Simulation summary

| crystal | space group | case | method | remark | result |
|---|---|---|---|---|---|
| Zr3Sc7Cs3S15 | Cm, No. 8 | - | r2SCAN | - | calculated band gap 0.24 eV |
| Hf5C4N | Immm, No. 71 | - | r2SCAN | - | magnetic moment 0.00 μB/atom |
| (01-12)-oriented GdBaO2 surface | R-3m, No. 166 | - | r2SCAN | - | electron work function 2.67 eV |
| Sc4Hf3Zr2C6N2HF | R3m, No. 160 | - | r2SCAN | - | shear modulus 120 GPa; E-modulus 285 GPa |
| BiRu4Zr3 | Im-3m, No. 229 | - | r2SCAN+rVV10 | - | density 10.68 g/cm3; signed distance to the hull of all other phases (positive above) 98 meV per atom; atomization energy per atom 6.35 eV atom⁻¹; density of states at the Fermi level 0.65 per eV per atom |
| Ni6Ag3Cd2In13 | Amm2 | - | r2SCAN | - | volume per atom 19.5 Å3/atom |
| (1 1 0)-oriented pyrite-type platinum dibismuthide surface | - | - | r2SCAN+rVV10 | - | surface energy σ 0.93 J/m2 |
| KLiAgSbS4 | I-4 | (100) surface | r2SCAN+rVV10 | - | surface energy σ 0.36 J/m2 |
| NiIn3 | P42/mnm | - | RPBE | relaxed again to a volume 8% larger than its try's | H adsorption energy (RPBE) -0.02 eV |
| (1 3 0)-oriented ZnY surface | Cmcm, No. 63 | - | r2SCAN | - | surface energy σ 1.13 J/m2 |
| In4GeS3 | I4/mmm | - | r2SCAN | - | bulk modulus K 67 GPa |
| (0 0 1)-oriented Mg12KO10F5 surface | P4/mmm, No. 123 | - | r2SCAN | - | surface energy σ 0.68 J/m2 |
| (0 0 1)-oriented CoPrGe surface | P4/nmm, No. 129 | NM calculation | r2SCAN | - | surface energy σ 0.47 J/m2 |
| LiBa6CaLa6NiW6O36 | P1 | - | r2SCAN+U+rVV10 | the magnetic order is undecided | magnetic moment 0.02 μB/atom |
| Ba2SrAs4 | Fdd2 | - | r2SCAN+rVV10 | - | shear modulus 20 GPa; E-modulus 51 GPa |
| (1 1 1)-oriented Bi4Rh surface | Im-3m, No. 229 | - | r2SCAN | perhaps lowered by a distortion | surface energy σ 0.20 J/m2 |